Simulation summary

r2SCAN predicts that GaCr3N2 in Cmcm has a per-atom electron population of the occupied N(2p) states of 4.2 and a nitrogen 2p band centre (filled states only, Fermi level at zero) of -5.78 eV.
r²SCAN shifted to the HSE06 gap gives K2RaAm2O7 in I4/mmm a direct absorption edge (α = 1 μm⁻¹) of 2.90 eV, a theoretical absorption onset relative to the band gap of 0.03 eV, a direct absorption edge (α = 10 μm⁻¹) of 3.95 eV, a direct-transition absorption coefficient α(589 nm) of 0.00 per μm and a limiting efficiency of a 0.5-micrometre-thick solar cell based on the direct absorption spectrum of 5.3 %.
r²SCAN+rVV10 predicts that Cl<sub>6</sub>RhTl<sub>2</sub> in R-3 has a magnetic moment at the Tl site of 0.06 μB, a magnetic moment at the Rh site of 0.37 μB and a magnetic moment at the Cl site of 0.05 μB.
r2SCAN gives CoGeSc in P-62m a per-atom electron population of the occupied Sc(3d) states of 1.9, a scandium 3d band centre (filled states only, Fermi level at zero) of -2.06 eV, a per-atom electron population of the occupied Co(3d) states of 7.8, a cobalt 3d band centre (filled states only, Fermi level at zero) of -2.15 eV, a per-atom electron population of the occupied Ge(4s) states of 1.4 and a germanium 4s band centre (filled states only, Fermi level at zero) of -9.12 eV.
r²SCAN+rVV10 predicts that alpha-arsenic has an intensity reflection coefficient at 450 nm of 52 %, an intensity reflection coefficient at 550 nm of 52 %, an intensity reflection coefficient at 633 nm of 51 % and an intensity reflection coefficient at 650 nm of 50 %.
HSE06 gives C2H3ClCu2N4S in C2/c a theoretical lowest direct bandgap of 3.88 eV and a theoretical electronic band gap E<sub>g</sub> with SOC included of 3.80 eV.
r2SCAN predicts that Sr4Pd4O11 in P1 has a formation energy relative to the convex hull of 94 meV atom⁻¹, an atomization energy per atom of 4.48 eV atom⁻¹ and a crystal density of 6.38 g/cm³.
r²SCAN+rVV10 predicts that AsLa<sub>6</sub>S<sub>5</sub> in C2/m has a stiffness coefficient c<sub>11</sub> of 140 GPa, a stiffness coefficient c<sub>12</sub> of 45.8 GPa, a stiffness coefficient c<sub>13</sub> of 66.0 GPa, a stiffness coefficient c<sub>22</sub> of 141 GPa, a stiffness coefficient c<sub>23</sub> of 66.3 GPa and a stiffness coefficient c<sub>33</sub> of 120 GPa.
r²SCAN+rVV10 gives CdSe<sub>4</sub>Tl<sub>2</sub> in I-4 a formation enthalpy of -0.38 eV atom⁻¹.
r²SCAN+rVV10 predicts that C26H22N4O2 in P-1 has a compression modulus of 14 GPa.
r²SCAN+rVV10 shifted to the HSE06 gap gives C<sub>6</sub>H<sub>6</sub>N<sub>2</sub>O<sub>2</sub>S in P2<sub>1</sub>/c a n (E ∥ b, λ = 589 nm) of 1.72, a n(589 nm, E ⊥ ab) of 1.85 and a real part of the refractive index for E ∥ a at 589 nm of 1.93.
r²SCAN shifted to the HSE06 gap gives Fe<sub>2</sub>N<sub>4</sub>Sr<sub>3</sub> in Pnna a real part of the refractive index for E ∥ a at 589 nm of 2.84, a n (E ∥ b, λ = 589 nm) of 3.35 and a refractive index n<sub>c</sub> at 589 nm of 2.71.
r²SCAN shifted to the HSE06 gap predicts that Gd$_{3}$O$_{4}$Br in Cmcm, #63 has a zero-frequency electronic refractive index of 1.96, an electronic dielectric constant of 3.84, a refractive index at 589 nm of 1.99, a long-wavelength Δn of 0.007, a Δn at 589 nm of 0.009 and an Abbe number of 39.
HSE06 gives Br<sub>6</sub>SrTh in Pmma a theoretical lowest direct bandgap of 3.81 eV, a theoretical electronic band gap E<sub>g</sub> with SOC included of 3.68 eV and a theoretical E<sub>g</sub>^dir (with SOC) of 3.68 eV.
r²SCAN+U shifted to the HSE06 gap gives NaFeInF6 in P42nm a zero-frequency electronic refractive index of 1.48, an electronic dielectric constant of 2.18, a refractive index at 589 nm of 1.49, a long-wavelength Δn of 0.021, a Δn at 589 nm of 0.024 and a direct absorption edge (α = 1 μm⁻¹) of 5.49 eV.
r2SCAN gives ScPdGa in P63/mmc an ε<sub>2</sub> at 3 eV excluding the intraband (Drude) term of 11 and an ε<sub>2</sub> at 5 eV excluding the intraband (Drude) term of 11.
r2SCAN gives Au<sub>4</sub>TiZr in P4/mmm a N(E<sub>F</sub>) with SOC of 0.38 per eV per atom.
r²SCAN+U predicts that CrF<sub>6</sub>Tl<sub>2</sub> in P-3m1 has a minimum Cr–F interatomic distance of 1.83 Å and a minimum Tl–F interatomic distance of 2.96 Å.
r²SCAN+rVV10 gives LaPdSb<sub>2</sub> in P4/nmm an ε<sub>2</sub> at 3 eV excluding the intraband (Drude) term of 11 and an ε<sub>2</sub> at 5 eV excluding the intraband (Drude) term of 7.5.
r²SCAN+rVV10 predicts that Br<sub>6</sub>HgPdRb<sub>2</sub> in I4/mmm has a minimum Pd–Br interatomic distance of 2.46 Å, a minimum Hg–Br interatomic distance of 2.51 Å and a minimum Rb–Br interatomic distance of 3.86 Å.
r²SCAN+rVV10 shifted to the HSE06 gap predicts that C<sub>15</sub>H<sub>12</sub>N<sub>6</sub>O<sub>3</sub>Zn in P-1 has a refractive index at 589 nm in a direction 37° from the a axis of 1.49, a n(589 nm) nearly ⊥ ab of 1.93 and a 589 nm refractive index along an indicatrix axis inclined at 41° to b of 1.96.
r2SCAN predicts that Rh<sub>2</sub>S<sub>9</sub>Ti<sub>4</sub> in P-3c1 has a mean atomic volume of 17.3 Å3/atom.
r2SCAN gives Be<sub>8</sub>O<sub>11</sub>Rb<sub>6</sub> in P-1 an effective hole mass m<sub>h</sub> parallel to [101] of 4.0 m_0 and a hole mass m<sub>h</sub> at 23 degrees from [10−1] of 28 m_0.
r2SCAN predicts that lutetium pyrogermanate in C2/m has an absolute value of the nuclear quadrupole coupling constant of germanium of 28.0 MHz and a highest Ge NQR frequency of 4.66 MHz.